[r2SCAN] AlHfF7 (space group Pnma, no. 62): cell volume per atom = 12.2 A^3/atom
[r2SCAN] CdAl3PbAs5 (space group P1): total magnetic moment per atom = 0.00 Bohr magnetons per atom
[r2SCAN+rVV10] monoclinic NiWO4: modulus of rigidity (G) = 78 GPa, Young's modulus = 204 GPa
[r2SCAN+rVV10] Fe8Sn3Se19 (space group P2_1/c, no. 14), no spin: ρ_calc = 6.91 g/cc, cohesion energy = 3.70 eV/atom, electronic DOS g(E_F) = 0.005 per eV per atom
[r2SCAN] CaZnWO5 (space group P2_1/c, no. 14): calculated bandgap = 2.98 eV
[r2SCAN+rVV10] (100)-oriented MoN2 surface (space group Fd-3m, no. 227): surface energy σ = 0.36 J/m2
[r2SCAN+rVV10] KTeOF5 (space group P1): cell volume per atom = 14.4 A^3/atom
[r2SCAN] (001)-oriented BAs surface (space group P4_2/mnm, no. 136): surface energy σ = 1.13 J/m2